{"compound": "monolayer of MoS2, then modified (added F: 5.7 per nm²)", "system": "recoil ejection of MoF6S2 from the surface, kick along the outward normal to the group MoF6S2 as a whole, which has 1 Mo-S bond to the surface and whose Mo lies 2.59 Å below the highest atom, 1.40 nm² cell at 0 K", "method": "DFT (r2SCAN)", "molybdenum–sulfur bond length to the surface before the kick [Å]": 2.76, "Mo-S bond distance internal to the group, pre-kick [Å]": 2.68, "average length of the Mo-F bonds within the group before the kick [Å]": 1.88, "S-S bond length within the group (before the kick) [Å]": 1.87, "F-S bond distance internal to the group, pre-kick [Å]": 1.65, "total Bader charge of the group before recoil [e]": -0.28}